{"formula": "tetragonal ruthenium dioxide", "sg": "P42/mnm, No. 136", "case": "bound N–vacancy pair, with the vacancy on the O site,, N at a site neighboring 3 Ru", "xc": "RPBE on rescaled r2SCAN geometries", "remark": "not checked against measurements; run without spin, though r2SCAN would give the crystal moments", "ZPE-uncorrected E_bind(N_i–vacancy) with attraction taken as positive [eV]": 5.05, "energy released when the vacancy captures an interstitial N atom (positive if exothermic, with r²SCAN zero-point correction) [eV]": 5.07}